DFT results

rev-vdW-DF2 predicts that In₅Ga₃Te₄Se₄ (P3m1) (-1% isotropic strain within the (0001) plane) has a strain energy per atom of 1.476 meV per atom and an avg. in-plane stress (+ = tension) of -0.721 GPa.